According to r²SCAN, TaNbBeB in Amm2 has an EFG tensor eigenvalue Vzz for B of -0.03 ×10²¹ V/m².